Calculated properties

1. TMS-functionalized α-cristobalite SiO2(101) with 2.4 O-TMS and 2.4 OH per nm², Hf atom (in a molecule with no bond to the surface; bonded to 4 N) of intact adsorbed Hf(NEt2)4, adsorbed at an areal density of 0.61/nm²: r2SCAN ΔSCF on r2SCAN+rVV10 geometries (remark: not checked against measurements; one of several forms of this termination; less sure for a transition metal in a compound) core-level Hf 4f7/2 binding-energy shift (relative to Hf bonded to 4 N in gaseous Hf(NEt2)4) -0.60 eV, initial-state part of the Hf 4f7/2 shift (relative to Hf bonded to 4 N in gaseous Hf(NEt2)4) -0.08 eV, final-state (screening) part of the Hf 4f7/2 shift (relative to Hf bonded to 4 N in gaseous Hf(NEt2)4) -0.52 eV
2. the reaction CH3CH2OH* → CH2CH2OH* + H* on Ir(111) precovered with 7.8 CO per nm², 1.03 nm² cell: rev-vdW-DF2 (remark: the barrier may be too high, as the path starts above the reactants' lowest state; the layer rearranges into a higher form than its reference, and a lower one may exist) breaking C-H bond distance at the TS 1.50 Å, abs(ν_imag) at the TS, rigid slab 827 cm^-1, Q_ads^TS (Bader, net) 0.16 e, zero-point energy correction to the forward activation energy -0.12 eV
3. amorphous In-Ga-Zn oxide (In:Ga:Zn = 3:2:1), O atom (bonded to 1 In, 1 Ga and 1 Zn; 3.00 Å from the defect) at interstitial H (charge -1; as H on metal; nearest metals Ga at 1.6 Å, Zn at 1.8 Å, Ga at 2.9 Å, Ga at 3.2 Å and In at 3.4 Å): HSE06 on r2SCAN geometries (remark: such values missed their lab check; a learned potential made the glass; usually not the lowest form at this charge) electric quadrupole coupling constant C_Q of the O-17 nucleus 5.67 MHz
4. free-standing wurtzite (P6_3mc) GaN(0001) slab with 6 cation layers, 2×2 cell (35 Å²), adsorbed ion pairs at 1 per cell, F⁻ on the positive face, H⁺ on the negative face: r2SCAN+rVV10 (remark: not checked against measurements; the relaxation didn't fully converge; without spin, though a triplet is lower in r2SCAN+rVV10; it may have no barrier to the lower form; only metastable) mean cation q_Bader (cation layer 1 from the +P face) 1.46 e, mean cation q_Bader (cation layer 2 from the +P face) 1.61 e, mean cation q_Bader (cation layer 3 from the +P face) 1.63 e, mean cation q_Bader (cation layer 4 from the +P face) 1.63 e, mean cation q_Bader (cation layer 5 from the +P face) 1.63 e, mean cation q_Bader (cation layer 6 from the +P face) 1.65 e
5. ordered Ga0.75Al0.25P (#215), Ir substitutional on Al (Ir_Al), alloy with ordered site occupancies: HSE (remark: spin-orbit coupling matters here, and is left out; less sure for a partly filled d or f shell; a charge may not be stable; a lower state may be missing) (1+/2+) defect level above the top of the valence band 0.22 eV, (1+/2+) defect level below the bottom of the conduction band 2.06 eV
6. CC(CF3)O(a) → CF3CO(a) + C(a) on the rhodium (100) surface: harmonic transition-state theory on RPBE//rev-vdW-DF2 lg(k_fwd/s⁻¹) at 200 °C 4.7, lg(k_fwd/s⁻¹) at 300 °C 6.2, lg(k_fwd/s⁻¹) at 400 °C 7.2, log10 of the reverse rate constant in s⁻¹ at 300 °C, per site at unit coverages -2.2
7. hydroxylated hexagonal La2O3(0001), with 10.0 OH per nm², O atom (bonded to H and C, and to La of the surface; donating an H bond to O) of intact adsorbed HCOOH, coverage 0.83 per nm²: r2SCAN ΔSCF on r2SCAN+rVV10 geometries (remark: its lab check passed, but had no case like this; one of several forms of this termination; the surface is metastable, as it has a lower form; the substrate's O line converged slowly; at best metastable, as a reacted form is lower; a bond of the surface opens) O 1s initial-state shift vs. the substrate line 2.25 eV
8. bare, unpassivated (100) TiN, C atom (bonded to 3 H and C; one of 4 alike) of intact adsorbed Hf(NEtMe)4, adsorbed at an areal density of 0.56/nm²: r2SCAN ΔSCF on r2SCAN+rVV10 geometries (remark: its lab check passed, but had no case like this; the hole is probably overscreened in this small cell; a charge-transfer final state, so the main line may lie higher) C 1s core-level binding energy (CLBE, Fermi-level reference, aligned to one measured peak) 286.36 eV
9. coherent, periodic (110) multilayer of perovskite-phase CaTiO3 and CaZrO3, alternating 1 and 1 cation layers, zero stress, space group P21/c, pseudocubic axes with a ≤ b: LDA (remark: the same calculation in r2SCAN+rVV10 missed its lab check) polar soft-mode frequency ω_SM along a 205 cm^-1, b-axis soft-mode frequency 205 cm^-1, c-axis soft-mode frequency 129 cm^-1, fraction of the a-axis ionic permittivity due to the soft mode 0.11, fraction of the b-axis ionic permittivity due to the soft mode 0.40, soft-mode share of the c-axis lattice permittivity 0.19
10. monoclinic O2Zr (#14), Sr substitutional on Zr (Sr_Zr), charge -1, spin 1/2, about C1 symmetry, nucleus: Zr with 7 O at 2.05 to 2.25 Å, 3.14 Å from the atom with the most spin: HSE (remark: this charge is never the stable one; the isotropic part lacks core polarization) b(⁹¹Zr) (axial hf coupling, A∥ = a + 2b) 0.14 MHz
11. gaseous P(NEtMe)2(OH), name: bis(ethylmethylamino)(hydroxy)phosphine: ωB97M-V//ωB97X-D3(BJ) positive-ion energy change on relaxing from the neutral's geometry -0.70 eV
12. monoclinic HfO2 (#14), Ti–N defect pair (Ti_Hf–N_i), charge +2, spin 1/2, about C1 symmetry, nucleus: N with 2 O at 1.35 to 1.36 Å, 3 Hf at 2.43 to 2.93 Å and 1 Ti at 2.59 Å, part of the defect and with the most spin: HSE local p-channel spin population (PAW-sphere projection) 0.503 electrons
13. single Ga atom on free-standing ML 1T-HfS2 with a top-bottom S vacancy pair at the shortest possible separation: r2SCAN+rVV10 (remark: this method missed its lab check) ΔE at the most stable site, relative to an adatom on the defect-free sheet -0.19 eV
14. hydroxylated alpha-Al2O3 (0001) carrying 15.3 × 10¹⁴ bridging OH/cm², band of the rock of CH2 bonded to C and Si (mixed with the Si-C stretch of CH2 bonded to C and Si; the lower in wavenumber of 2 such; one mode per cell) at the reacting site after the step O-H* + Si(nPr)Cl3 → O-Si(nPr)Cl2* + HCl, cell area 1.4 nm²: GGA-PBEsol (remark: such values missed their lab check in r2SCAN+rVV10; the product may have lower forms) harm. freq. 718 cm^-1
15. aqueous-phase hydrolysis of the Si-O linkage by water in the Si(OH)2F-OSiH3 cluster representing SiO2, pure water, 2 explicit water molecules added, via the associative pathway: LC-ωPBE-D3(BJ)/SMD//B3LYP-D4 (remark: this method missed its lab check) free energy of the product complex with respect to the isolated reactants at 25 °C 27.8 kJ/mol
16. wurtzite AlN (P63mc), Hg on Al's site, charge 0, spin 1/2, about C3v symmetry, nucleus: Hg with 4 N at 2.16 to 2.27 Å, part of the defect, 2.27 Å from the atom with the most spin: r2SCAN on HSE06 geometries Voronoi spin population of the atom 0.102 electrons
17. solid Bi2(Et)4Te, molecules packed in space group P43212, Z(primitive) = 4: r2SCAN+rVV10//rev-vdW-DF2 (remark: the same calculation in rev-vdW-DF2 missed its lab check on differences between like compounds; melting and decomposition are ignored; a very soft mode may overstate the entropy and pressure) log10 VP (Pa, 25 °C) -5.4, log10 VP (Pa, 100 °C) -0.6, log10 VP (Pa, 150 °C) 1.6, log10 VP (Pa, 200 °C) 3.4, temperature at which the vapour pressure of the solid reaches 1 Torr 437 K
18. reaction NiCp2(g) + SiH2I2(g) → NiSi(s) + 2 CpH(g) + I2(g): r2SCAN+rVV10//rev-vdW-DF2 (remark: this method missed its lab check, putting depositions too far uphill) electronic energy change of the reaction, ΔE -0.19 eV, Δ_rG at 200 °C, p_i = 1 bar for every gas -0.66 eV, Δ_rG at 300 °C, p_i = 1 bar for every gas -0.77 eV, Δ_rG at 400 °C, p_i = 1 bar for every gas -0.88 eV
19. zinc-blende InP (F-43m), B on In's site next to interstitial H, charge 0, spin 1/2, about C3v symmetry, nucleus: In with 4 P at 2.54 to 2.55 Å, 2.54 Å from the atom with the most spin, mean of 3 alike: HSE (remark: this charge is never the stable one) Voronoi spin population of the atom 0.007 electrons, spin-up minus spin-down s occupation in the atom's PAW sphere -0.003 electrons, local p-channel spin population (PAW-sphere projection) -0.004 electrons, N_d↑ − N_d↓ in the atom's PAW sphere 0.008 electrons
20. amorphous InGaZnO4, Ga atom (bonded to 5 O and 1 H; to 5 O without the defect; 1.90 Å from the defect) at an O vacancy with one H 2.2 Å away (charge -1; as H on metal; the missing O was bonded to 1 In, 1 Ga and 1 Zn; the metals nearest to the vacant site are In at 1.6 Å, Ga at 1.7 Å, Zn at 2.5 Å, Zn at 2.7 Å and Ga at 3.7 Å): LAK on r2SCAN geometries (remark: such values missed their lab check; a learned potential made the glass; metals trap two of the electrons, and in HSE06 such forms are almost never as stable as charge +1) gallium-71 quadrupolar coupling C_Q -11.9 MHz
21. TS for S penetration into the Al/Ru-terminated RuAl(110) surface, 1.3 × 10¹⁴ S atoms/cm², between the preferred subsurface site in the top 2.15 Å and the preferred site 2.15–4.3 Å deep: rev-vdW-DF2 (remark: the saddle leads to a state with a displaced host atom) perpendicular height of sulfur measured from the outermost atoms of the clean surface -2.24 Å, nearest S–Al separation 2.09 Å, nearest S–Ru separation 2.17 Å, q_Bader(S) -1.05 e
22. aqueous reaction H2O + C6H10O3Si2 (SMILES O[Si](O)(O[SiH3])c1ccccc1) → SiH3(OH) + C6H8O3Si (SMILES O[Si](O)(O)c1ccccc1), non-ionized species at 1 mol·L⁻¹ in pure water, solvent not modeled explicitly: ωB97M-V/SMD//B3LYP-D4 (remark: checked against only a few measurements) free-energy change ΔG from reactants to products at 25 °C 5.7 kJ/mol, reaction electronic energy 20.5 kJ/mol
23. a-InZnO (In:Zn = 1:5), Zn atom (bonded to 4 O; 3.63 Å from the defect) at an O vacancy (charge 0; the missing O was bonded to 1 In and 3 Zn; nearest metals Zn at 1.7 Å, In at 1.8 Å, Zn at 2.1 Å, Zn at 2.2 Å and Zn at 3.2 Å): HSE06 on r2SCAN geometries (remark: such values missed their lab check; a learned potential made the glass; includes a lasting rearrangement of the glass) C_Q(⁶⁷Zn) 21.0 MHz
24. SiH3Cl* → SiH3* + Cl* step on NbSi2(10-12) with Si termination and 9.1 Cl per nm² preadsorbed, surface cell area 1.53 nm²: r2SCAN+rVV10//rev-vdW-DF2 (remark: the same calculation in rev-vdW-DF2 missed its lab check on clean surfaces' barriers; the surface itself rearranges; the layer rearranges into a lower form than its reference; an adsorbed state may be short-lived; the layer has a lower arrangement that the search missed; the barrier may be too high, as the path starts above the reactants' lowest state; counts from the reactant's rearranged layer; the top may be too high, as its layer is in a higher form than the reactant's; the search may have missed a lower arrangement of the layer; may include a further rebuilding of the surface) transition-state energy relative to the adsorbed reactant 2.91 eV